Simulation summary

CaAu2Zn5 (space group Immm, no. 71) by r2SCAN -> Bader volume averaged over Ca sites 14.2 Å3, Bader volume averaged over Au sites 25.5 Å3, Bader volume averaged over Zn sites 15.8 Å3
Ba3PtGa2 (space group C2/c, no. 15) by r2SCAN -> Bader volume averaged over Ba sites 32.4 Å3, Bader volume averaged over Pt sites 37.0 Å3, Bader volume averaged over Ga sites 32.8 Å3